Calculated properties

TiMo4Al3 (I4/mmm)
functional: DFT-r2SCAN
volume per atom: 15.4 Å³ per atom

Ti₃MoC₂N₂ (Cmmm)
functional: optB88-vdW
D(E) averaged from about 0.2 eV below to about 0.2 eV above E_F: 0.355 states/eV per atom